Computed values

At the DFT-HSE06 level, Hg on In's site in bixbyite In2O3 [Ia-3] (charge 0, spin 1/2, on the In site with 6 O at a mean 2.19 Å, about C2 symmetry, nucleus: In with 6 O at 2.16 to 2.19 Å, 2.19 Å from the atom with the most spin, mean of 2 alike) shows a ¹¹⁵In nuclear quadrupole coupling constant of 159 MHz, an asymmetry of the EFG tensor of 0.04, a Voronoi spin population of the atom of 0.000 electrons, a l = 0 projected spin population in the atom's PAW sphere of -0.002 electrons, a p-orbital spin population in the atom's PAW sphere of -0.001 electrons and a d contribution to the site's PAW-sphere spin magnetisation of 0.002 electrons.